LDA run on GaCl₂I in #2, pressure: 2 GPa (remark: without LO-TO splitting) finished: ω_max(Γ) = 421 cm^-1
PBEsol run on CaHN in #107 finished: highest Gamma-point phonon wavenumber of the calculated cell = 3299 cm^-1